Calculated properties

1. MgSc₃S (space group Pm3̄m, #221), selenium substituting for sulfur, 12.5% Se doping: DFT-PBEsol density of states within about 0.4 eV of the Fermi level 0.930 states/eV per atom
2. BaCo2S3 (space group Cmcm), Br substituting for S (4-fold site), 1 in 12: DFT-r2SCAN density of states within about 0.4 eV of the Fermi level 0.455 states/eV per atom, spin polarisation near the Fermi level -11.58 %, net spin moment of the cell 18.81 μB, largest spin moment on one atom 2.116 μB
3. 1T-NbSe₂ (space group P3̄m1, #164): DFT-r2SCAN density of states within about 0.4 eV of the Fermi level 0.529 states/eV per atom
4. ZrZnInAl (space group Pmmm), Pb substituting for In, 1 in 8: DFT-HSE06 density of states within about 0.4 eV of the Fermi level 0.234 states/eV per atom
5. Y₂NbIr₄Si₃ (space group P4̄m2, #115), aluminum substituting for silicon (5-fold site), site fraction 1/12: DFT-HSE06 density of states within about 0.4 eV of the Fermi level 0.410 states/eV per atom
6. ZrTiAs2 (space group P63mc), Mn substituting for Ti, 1 in 8: DFT-HSE06 density of states within about 0.4 eV of the Fermi level 0.346 states/eV per atom, spin polarisation near the Fermi level 3.42 %, net spin moment of the cell 4.537 μB, largest spin moment on one atom 4.291 μB
7. Ge₂Si₃C₂ (space group Cm, #8), neutral vacant germanium site (site 3 of 4), supercell of 42 atoms: DFT (LDA) density of states within about 0.4 eV of the Fermi level 0.221 states/eV per atom
8. ZrRh₂ (space group Pnma, #62): HSEsol density of states within about 0.4 eV of the Fermi level 0.518 states/eV per atom
9. MgCdSSe (space group P4/mmm): DFT-PBEsol density of states within about 0.4 eV of the Fermi level 0.116 states/eV per atom
10. NbVSb₄ (space group Cm, #8), tungsten substituting for niobium, site fraction 1/6: HISS density of states within about 0.4 eV of the Fermi level 0.203 states/eV per atom
11. Zr4BN2 (space group P21/m), P substituting for N, 1 in 8: DFT-r2SCAN density of states within about 0.4 eV of the Fermi level 0.403 states/eV per atom
12. ZrTi₃Mn₂ (space group P4/mmm, #123), cobalt substituting for manganese, 25% Co doping: optB88-vdW density of states within about 0.4 eV of the Fermi level 1.034 states/eV per atom